Computed values

| crystal | symmetry | case | method | ΔE relative to the P3m1 ordered structure (40% unlike pairs) [meV/atom] |
|---|---|---|---|---|
| ZrMoSi2C4 | P3m1 | P3m1 order with 10% unlike pairs | r2SCAN+D3(BJ)-ATM | -103.1 |